AlSc2YN (#123) by r²SCAN → imaginary part of the dielectric constant due to interband transitions at 0.5 eV 0.00, imaginary part of the dielectric constant due to interband transitions at 0.75 eV 0.41, imaginary part of the dielectric constant due to interband transitions at 1 eV 3.1, imaginary part of the dielectric constant due to interband transitions at 1.25 eV 11, imaginary part of the dielectric constant due to interband transitions at 1.5 eV 17, imaginary part of the dielectric constant due to interband transitions at 2 eV 26
LaMgCoGa2 (P4/mmm) by r²SCAN → imaginary part of the dielectric constant due to interband transitions at 3 eV 18, imaginary part of the dielectric constant due to interband transitions at 5 eV 7.8